Simulation summary

Ru(CH3C(CH2)CH3)Cl3 adsorbed on Al-terminated RuAl(100)
functional: rev-vdW-DF2
shortest interfacial Ru–Al bond, adsorbate Ru to surface Al: 2.45 Å
shortest interfacial Cl–Al bond, adsorbate Cl to surface Al: 2.25 Å
longest Ru–C bond in the adsorbed species: 2.23 Å
max. C-C bond length (adsorbate): 1.52 Å
longest Ru–Cl bond in the adsorbed species: 2.67 Å

adatom of zirconium on the L12 Al$_3$Zr(100) surface terminated by both aluminum and zirconium, ideal surface with the energetically preferred termination
functional: DFT-PBEsol
remark: not checked against measurements; uses lower magnetic states in which it wasn't relaxed
E$_f$^eff at 300 °C (relative to stoichiometric bulk): 2.75 eV

Rh(acac)(CO)2 adsorbed on Rh(111) precovered with 10.2 O per nm², 1.57 nm² cell, acac: acetylacetonate
functional: r2SCAN+rVV10//rev-vdW-DF2
remark: the same calculation in rev-vdW-DF2 missed its lab check on clean surfaces; the slab's lower magnetic state isn't used
ΔE$_{ads}$ (negative for stable adsorption): -1.39 eV

the aqueous cleavage of the Ge-Si bond of GeHF2-SiH3 (a cluster model of SiGe) by water, 3 further explicit waters, in pure water, an alternative to the lowest path found, associative path
functional: DLPNO-CCSD(T)/CBS//B3LYP-D4 plus ωB97M-V/SMD solvation
remark: this method missed its lab check; rough, as a constrained structure stands in for a saddle; ωB97M-V's barriers for Ge and SiGe are far above those from measured etch rates
largest free energy barrier at 25 °C measured from the reactants or any preceding minimum: 187.4 kJ mol⁻¹

gas-phase ion-pair formation e⁻ + InEt3 → InEt2⁺ + C2H5⁻ + e⁻
functional: CCSD(T)//ωB97X-D3(BJ)
remark: not checked against measurements
thermochemical threshold at 0 K: 8.40 eV

fluorinated α-Al2O3(0001), with 10.2 F per nm², reaction Al* + 3 F* + SiBr4(g) → Al vacancy + AlF2Br(g) + SiFBr3(g) at a top Al atom (originally bonded to 3 F and 3 O), in a rebuilt form of the surface, 1.37 nm² cell
functional: ωB97M-V//r2SCAN+rVV10
remark: r2SCAN+rVV10 missed its lab check on which materials etch; the starting site has a lower form; the surface has many rebuilt forms, and lower ones may exist
overall reaction energy, normalized per atom removed: 4.26 eV

amorphous In-Ga-Zn-O (In:Ga:Zn = 2:2:1), O atom (of a hydroxyl; neighbours In at 2.08 Å (which has 5 O), In at 2.26 Å (6 O), In at 2.59 Å (5 O); H at 0.986 Å; 0.99 Å from the defect) at interstitial H (charge -1; as a hydroxyl; nearest metals In at 2.6 Å, In at 2.6 Å, In at 2.7 Å, Ga at 2.8 Å and In at 2.8 Å)
functional: LAK on r2SCAN geometries
remark: such values missed their lab check; a learned potential made the glass; it may ionize in a larger cell; metals trap two of the electrons, and in HSE06 such forms are almost never as stable as charge +1
oxygen-17 quadrupolar coupling C_Q: -5.28 MHz
asymmetry parameter η of the electric field gradient tensor: 0.72

amorphous In-Ga-Zn-O (In:Ga:Zn = 1:1:4), Zn atom (bonded to 5 O; 2.99 Å from the defect) at interstitial H (charge -1; as a hydroxyl; nearest metals Zn at 2.5 Å, In at 2.5 Å, Zn at 2.6 Å, Zn at 2.6 Å and In at 2.7 Å)
functional: HSE06 on r2SCAN geometries
remark: such values missed their lab check; a learned potential made the glass; it may ionize in a larger cell; metals trap two of the electrons, and in HSE06 such forms are almost never as stable as charge +1; includes a lasting rearrangement of the glass; the sign means little, as η is near 1
nuclear quadrupole coupling constant C_Q of ⁶⁷Zn: 21.1 MHz

single titanium adatom on a bare TiC(100) surface
functional: r2SCAN+rVV10
d(ad–C), shortest, most stable site: 2.08 Å
adsorption height at the most stable site, measured from the clean surface's topmost atom: 1.73 Å
Bader charge at the most stable site: 1.06 e
size of the adatom's Hirshfeld spin moment at its lowest-energy binding site: 1.45 Bohr magnetons

InGaZnO$_4$ with an amorphous structure, Ga atom (bonded to 5 O; 3.78 Å from the defect) at an O vacancy holding two H (charge +2; as one H on metal and a hydroxyl; the missing O was bonded to 2 In and 1 Ga; nearest metals Ga at 1.8 Å, In at 2.1 Å, In at 3.0 Å, Ga at 3.7 Å and Ga at 3.7 Å)
functional: DFT-r2SCAN
remark: such values missed their lab check; a learned potential made the glass
⁷¹Ga quadrupole coupling constant (C_Q): 16.5 MHz
asymmetry parameter η of the electric field gradient tensor: 0.17

silicon, migration of the $\mathrm{B_{Si}}$–$\mathrm{V_{Si}}$ pair, path: the lowest for long-range travel, charge -1
functional: DFT-PBEsol
activation energy for migration: 1.81 eV

CH3C(O)CHC(O)CH3(a) + O(a) → CH$_3$C(O)CC(CH$_3$)O(a) + OH(a) on the Ir(211) slab, acac: acetylacetonate
functional: rev-vdW-DF2
remark: this method missed its lab check; a much lower path may exist
activation energy relative to the separately adsorbed reactants: 1.92 eV

aqueous-phase Ge–H bond breaking by the OH⁻ ion in GeH(GeH$_3$)$_2$-H (a molecular model of germanium), microsolvated by 6 additional H2O, c(etchant) = 1 mol/L, direct path without an adduct
functional: LC-ωPBE-D3(BJ)/SMD//B3LYP-D4
remark: this method missed its lab check
Gibbs energy change ΔG for forming the prereaction complex from the separated reactants at 25 °C: 28.2 kJ mol⁻¹
relative free energy of the post-cleavage intermediate carrying a new group on its center (25 °C, sum of isolated reactants set to zero): 120.1 kJ mol⁻¹
free energy of the hydrogen-transfer transition state TS2 with respect to the isolated reactants at 25 °C: 122.8 kJ mol⁻¹
relative Gibbs energy of the post-reaction complex (25 °C, separated reactants as zero): 26.3 kJ mol⁻¹

amorphous In-Ga-Zn-O (In:Ga:Zn = 1:3:6), Zn atom (bonded to 4 O; 3.54 Å from the defect) at interstitial H (charge -1; as H on metal; nearest metals Zn at 1.7 Å, In at 1.8 Å, In at 2.7 Å, Zn at 3.3 Å and In at 3.4 Å)
functional: DFT-r2SCAN
remark: such values missed their lab check; a learned potential made the glass; usually not the lowest form at this charge
nuclear quadrupole coupling constant C_Q of ⁶⁷Zn: -12.1 MHz
asymmetry parameter η of the electric field gradient tensor: 0.72

wurtzite beryllia (P6$_3$mc), interstitial Mg ($\mathrm{Mg_{i}}$)
functional: DD-RSH-CAM
remark: the carriers may be the host's own; a lower state may be missing; the guest may have taken a host atom's site; a further charge may be stable; this method missed its lab check
q$_{min}$ (lowest stable charge state): 0.00 e

amorphous SiO2 with 4.1 OH per nm², reaction [C5H13O2Si]* + Ru(dmbd)(CO)3 → [C5H13O2Si]Ru(dmbd)(CO)2* + CO (Ru(dmbd)(CO)3 = tricarbonyl(2,3-dimethylbutadiene)ruthenium) at a full inhibitor layer of trimethoxy(propyl)silane (bound by Si(nPr)(OMe)3 + H* → SiC5H13O2* + CH4O; 2.8 per nm²), 1.45 nm² cell, gas at 10 Pa
functional: transition-state theory on ωB97M-V//r2SCAN+rVV10
remark: not checked against measurements; one patch of a glass that a learned potential made; the slab has a lower form; with estimated vibrations
common logarithm of the net per-site reaction rate in s⁻¹ at 150 °C, competition from other reactions ignored: -18.7
common logarithm of the net per-site reaction rate in s⁻¹ at 250 °C, competition from other reactions ignored: -15.8
common logarithm of the net per-site reaction rate in s⁻¹ at 350 °C, competition from other reactions ignored: -13.8

beta-silicon nitride, interstitial Rh ($\mathrm{Rh_{i}}$), most stable geometry for each charge state
functional: DFT-HSE06
remark: not checked against measurements
charge-state transition level (0/1−) referenced to the VBM: 3.87 eV
pressure coefficient of the (0/-1) transition level relative to the valence band maximum: -3 meV/GPa
d(E$_C$ − E$_T$)/dp, 0/-1 level: 17 meV/GPa

antipolar orthorhombic (Pbca) HfO2 with Al on 12.5% of the cation sites, Ge on 6.25% of the cation sites and compensating vacancies on 3.12% of the O sites, stress-free, one quasi-random Hf26Al4Ge2O62 cell
functional: HSE06 on r2SCAN+rVV10 geometries
remark: not checked against measurements; the polar phase is strongly distorted
highest occupied state relative to that of the ferroelectric Pca2_1 phase (anion alignment): 0.04 eV
CBM relative to the polar Pca21 phase's CBM, anion-aligned: 0.35 eV

gaseous SiF(OH)⁺, doublet, cation of: fluoro(hydroxo)silicon
functional: ωB97X-D3(BJ)
R_Si–F: 1.544 Å
R_Si–O: 1.568 Å
fluorine–silicon–oxygen angle: 117 °

Mg-Ta co-doped m-ZrO$_2$ (P21/c), 3.12 cat% Mg and 6.25 cat% Ta, fully relaxed, single Zr$_{29}$Ta$_2$MgO$_{64}$ SQS
functional: DFT-HSE06
remark: not checked against measurements
calculated band gap (counting any defect levels): 5.1 eV

aqueous Si-O scission with F⁻ as the etching species (Si(OH)$_2$F-OSi(OH)$_3$ cluster for SiO$_2$), with 3 extra explicit water molecules and 1 M etchant, via an associative route
functional: DLPNO-CCSD(T)/CBS//B3LYP-D4 plus ωB97M-V/SMD solvation
remark: this method missed its lab check; the change with temperature is unreliable
log₁₀(k$_{TST}$/s⁻¹) per bond (80 °C, [etchant] = 1 M): 2.6

Rh$_2$Si (110) surface (Pnma), outer planes as cut: Si/Rh/Rh/Rh at depths of 0.0/0.2/0.6/0.8 Å, axes: 5.5 × 3.9 × 7.4 Å
functional: rev-vdW-DF2
remark: not checked against measurements
surface energy: 2.3 J/m2

wurtzite ZnO:Mg with 50% cation substitution and Mg columns running along the c axis, relaxed lattice, Zn$_{24}$Mg$_{24}$O$_{48}$ simulation cell
functional: r2SCAN+rVV10
remark: not checked against measurements
cell length a: 3.247 Å
cell length c: 5.133 Å

OH-covered β-Ga$_2$O$_3$(010) with 5.8 terminal OH nm⁻² and 5.8 bridging OH nm⁻², band of the O-H stretch of hydrogen-bonded OH bonded to two Ga (the 4th highest in wavenumber of 4 such; 2 modes per cell), 1.4 nm² per periodic cell
functional: r2SCAN+rVV10
remark: noisy force constants
Cartesian interatomic force constant along the bond: 30.8 eV/Å²